{"formula": "(101) surface of α-cristobalite SiO2 with 4.9 fluorine atoms per square nanometer", "case": "etch step (*O)3SiF + CF4(g) → (*O)2SiF2 + *OCF3 (CF4 breaking the Si-O back bond), 1.63 nm² cell", "xc": "transition-state theory on RPBE//r²SCAN+rVV10", "remark": "r2SCAN+rVV10 missed its lab check on barriers", "log base 10 of the number of barrier crossings per second per open site from the gas at 25 °C and 1 Torr": -61.3, "log base 10 of the number of barrier crossings per second per open site from the gas at 250 °C and 1 Torr": -34.0, "log base 10 of the number of barrier crossings per second per open site from the gas at 600 °C and 1 Torr": -19.2}
{"formula": "Cl-covered Si(001)-2×1, strained by −1.5% in its plane", "case": "reaction H(g) + Cl* → HCl(g) (abstraction by a radical) at a surface Si atom, 2.29 nm² cell", "xc": "transition-state theory on rev-vdW-DF2//r²SCAN+rVV10", "remark": "r2SCAN+rVV10 missed its lab check on barriers", "decadic logarithm of the rate per available site in 1/s, from the gas phase over the barrier, at 1 Torr and 400 °C": 5.3, "decadic logarithm of the rate per available site in 1/s, from the gas phase over the barrier, at 1 Torr and 600 °C": 5.4}